BeClF (space group P212121) by HSE06 => calculated band gap 8.18 eV
Cs2Ca2BrCl5 (space group I422) by DD-r²SCANH with spin-orbit coupling => calculated band gap 8.21 eV
Rb2CdBr2F2 (space group I4/mmm) by an optimally tuned hybrid with spin-orbit coupling => calculated band gap 6.66 eV
TlInBr2 (space group Pmmn) by HSE06 => calculated band gap 2.19 eV
Nb9Se (space group Cmcm) by r2SCAN => calculated band gap 0.00 eV
Sr2CaSnS4 (space group Pmn21) by HSE06 => calculated band gap 1.37 eV
Cu3I2Cl (space group C2/m) by HSE06+D3 => calculated band gap 2.90 eV
ZrSe2S (space group Pnma) by DD-r²SCANH with spin-orbit coupling => calculated band gap 1.55 eV
YF3 (space group P63cm) by r²SCAN0 => calculated band gap 11.51 eV
Na2SrGeSe4 (space group I-42m) by HSE06 => calculated band gap 2.65 eV
LiZn2AlS4 (space group I-42m) by G0W0 with spin-orbit coupling => calculated band gap 4.73 eV
LiAl(CN2)2 (space group Pbcn) by an optimally tuned hybrid => calculated band gap 6.14 eV